First-principles data

LDA predicts that AlTa3Co8 (P3m1) has a DOS near EF (about ±0.4 eV) of 1.222 states/eV per atom, a DOS spin polarization near EF of -1.48 % and a highest spin magnetic moment among all atomic sites of 0.065 Bohr magnetons.

PBE predicts that delta-WN (P-6m2) (remark: without LO-TO splitting) has a top zone-centre optical mode of 459 1/cm.